Calculated properties

LaZn2 [P6/mmm] / r2SCAN meta-GGA / width of hyperbolic range 0.00 eV / mean interband ε2 from 800 to 2500 nm 36